First-principles data

a-Al2O3 (7.2 OH/nm²), tetrakis(dimethylamido)hafnium adsorbed on a full inhibitor layer of butylphosphonic acid (bound by BuPO3H2 + OH* → PC4H10O3* + H2O; 5.4 per nm²), less one molecule per cell,, 1.11 nm² periodic slab model by transition-state theory on HSE06-D3(BJ)//r²SCAN+rVV10 (remark: not checked against measurements; one patch of a glass that a learned potential made; the reference layer relaxed to a lower form; the slab has a lower form; with estimated vibrations) -> Arrhenius parameter Ea of molecular desorption at 250 °C 0.76 eV, log10 of the rate constant for non-dissociative desorption in s⁻¹ at 150 °C 10.0, log10 of the rate constant for non-dissociative desorption in s⁻¹ at 250 °C 11.7, log10 of the rate constant for non-dissociative desorption in s⁻¹ at 350 °C 12.9
elementary step CCCCC* → CCCC* + C* on NbSi2(10-12) with Si termination by RPBE//rev-vdW-DF2 (remark: not checked against measurements) -> energy change of the surface reaction, each species adsorbed on its own -0.35 eV
zircon-type ZrSiO4, yttrium substituting for silicon (Y(Si)), chemical potentials referenced to the elemental phases by r²SCAN with HSE06 band edges (remark: not converged with the cell's size; not checked against measurements) -> formation energy (EF = Eg/2) 2.91 eV, q minimizing the formation energy E_f(q) at EF = Eg/2 above the VBM -1 e
a-SiO2 (4.1 OH/nm²), surface Si atom (bonded to 4 O, and to O of the adsorbate; 1.5 Å below the adsorbate-free surface's top heavy atom) beside intact adsorbed Hf(OMe)4, adsorbed at an areal density of 0.69/nm² by r²SCAN on r²SCAN+rVV10 geometries (remark: one small patch, and a learned potential made the glass; the surface is metastable, as it has a lower form) -> net Bader charge of the silicon atom in the ground state 3.23 e, Bader charge on core-ionised Si, counting the hole's positive charge 3.40 e
a Si dangling bond (backed by one Ge, one O and one Si) near the interface of HfO2/SiO2 on Si0.75Ge0.25(001) strained to Si, 0.6 Å into the Si0.75Ge0.25 from interface 1, the upper (001) face of Si0.75Ge0.25 against SiO2, total charge -1, reaction: Si-H + H in a bond of the channel → bare Si + H2 by HSE06 (remark: one path at one site in one model; the bonds that change differ from those named; an end point may not be fully relaxed; more than one step, with one saddle converged; this method missed its lab check) -> forward barrier height 0.20 eV, energy of the transition state relative to the final state 1.16 eV
MgO (magnesium oxide) in Fm-3m, oxygen–magnesium divacancy (Va(O)–Va(Mg)), global-minimum configuration found for each charge state by HSE06 (remark: not checked against measurements) -> change in defect formation energy at -1.5% volumetric strain under hydrostatic deformation, charge state -2, Fermi level at the VBM 95 meV, change in defect formation energy at +1.5% volumetric strain under hydrostatic deformation, charge state -2, Fermi level at the VBM -104 meV, E_f(ε) − E_f(0) for charge state q = -2 with EF at the VBM, biaxial strain ε = -2% in the (001) plane, most favorable orientation 2 meV, E_f(ε) − E_f(0) for charge state q = -2 with EF at the VBM, biaxial strain ε = +2% in the (001) plane, most favorable orientation -319 meV, change in defect formation energy at -1% strain under uniaxial stress along [110] for charge state -2, most favorable orientation, Fermi level at the VBM -32 meV, change in defect formation energy at +1% strain under uniaxial stress along [110] for charge state -2, most favorable orientation, Fermi level at the VBM -146 meV
amorphous In-Ga-Zn-O (In:Ga:Zn = 2:1:1), O atom (bonded to 3 In and 1 Ga; 2.75 Å from the defect) at an O vacancy (charge 0; the missing O was bonded to 3 In and 1 Zn; nearest metals Zn at 1.8 Å, In at 1.9 Å, In at 2.1 Å, In at 2.2 Å and In at 3.6 Å) by LAK on r²SCAN geometries (remark: such values missed their lab check; a learned potential made the glass; includes a lasting rearrangement of the glass) -> nuclear quadrupole coupling constant C_Q of ¹⁷O -2.65 MHz
cleavage of the CF2Br–F bond in gas-phase CF3Br by B2GP-PLYP-D3(BJ)//ωB97X-D3(BJ) (remark: not checked against measurements) -> ΔE_diss(0 K) 5.08 eV
freestanding (111)-oriented ZrO2 thin film 3 cation layers thick, cut from the ferroelectric orthorhombic Pca2_1 phase, uncapped clean surfaces, c-axis polar by one-shot HSE06 on r²SCAN+rVV10 orbitals and geometries (remark: not checked against measurements; the k-mesh can miss a band edge) -> electron affinity of the P+ face measured from the bulk EC 2.06 eV, E_vac − E_CBM(bulk) at the negative polar face 2.84 eV
β-Si3N4(0001) with mixed NH2 (6.0 per nm²) and NH (6.0 per nm²) termination, reaction N-Hf(NMe2)3* + N2H4 → N-Hf(NMe2)2(NHNH2)* + HNMe2 (co-reactant's ligand exchange; following N-H* + Hf(NMe2)4 → N-Hf(NMe2)3* + HNMe2; the grafted Hf is bonded to one NH and one NH2 of the surface), 1.50 nm² simulation cell by HSE06-D3(BJ)//r²SCAN+rVV10 (remark: r2SCAN+rVV10 missed its lab check on barriers; a higher saddle may lie on the way) -> forward reaction barrier from the adsorbed state 1.24 eV, ΔE‡ measured from the infinitely separated reactants 0.35 eV, reverse reaction barrier relative to the adsorbed product state 0.95 eV
parallel MoS2 bilayer at 50% of the in-plane displacement from AbA BcB to AbA CaC, εxx = εyy = -1%, atomic planes listed from the bottom, A/B/C for anions and a/b/c for cations by LDA (remark: not checked against measurements) -> energy relative to AbA BcB stacking 18.63 meV per unit cell, perpendicular distance between facing atomic planes of neighbouring layers 3.060 Å
tin at the coincidence interface joining the (111) face of copper to the tantalum-terminated (0001) face of trigonal Ta2N, one solute per 0.72 nm² of interface, lattice-matched at 13:9 surface cells with a 13.9° twist, mismatch strain of -1.2% and -1.2% taken up by Ta2N by r²SCAN (remark: not checked against measurements; an idealized interface, with no sites tried inside the Ta2N; the conductor would break within itself first) -> ΔE_seg (free surface) for a solute moving from a bulk Cu substitutional site onto the Ta2N fracture surface, negative if bound -1.61 eV